DFT results

Formula & Space group & Case & Functional & Remark & Effective mass of electrons [mₑ] \\
\hline
NaScAg2Cl6 & R3 & - & rev-vdW-DF2 & doubtful & 2.56 \\
monoclinic Cd$_{3}$In$_{2}$GaAs$_{3}$S$_{3}$ & Cm & - & r2SCAN & - & 0.06 \\
monoclinic MgZnPb$_{2}$Br$_{8}$ & C2/m & - & OFR2 & - & 0.60 \\
monoclinic Rb$_{2}$AcYTe$_{3}$S & Pm & - & PBEsol & - & 0.49 \\
orthorhombic Cs$_{2}$TaNbO$_{6}$ & Amm2 & - & r2SCAN & - & 0.86 \\
tetragonal BaSrF$_{4}$ & P4/mmm & superlattice, 1/1 stacking & PBEsol & - & 0.54 \\
cubic CaZrCl$_{6}$ & Fm-3m & - & HSE06 & doubtful & 1.17 \\
Ba2MgCdZn2Se6 & C2/m & - & SOGGA & - & 0.36 \\
Sc4In3N7 & R3m & - & HSE06 & - & 0.55 \\
rhombohedral Sc$_{2}$In$_{2}$Y$_{3}$N$_{7}$ & R3m & - & PBEsol & - & 0.43 \\
InAgCl₃Br & P1, no. 1 & - & r2SCAN+D3(BJ)-ATM & - & 0.50 \\
Li6Cl2IBr3 & P1 & - & PBEsol & - & 0.42 \\
monoclinic CsRbK$_{2}$O$_{4}$ & C2 & - & PBEsol & - & 0.97 \\
monoclinic MgCdSeS & Pc & - & r2SCAN & - & 0.20 \\
rhombohedral Si$_{3}$Ge$_{7}$ & R3m & - & PBEsol & doubtful: the gap is so narrow that the bands may be inverted & 0.26 \\
monoclinic Al$_{2}$SSe$_{2}$ & Cm & - & r2SCAN & - & 0.40 \\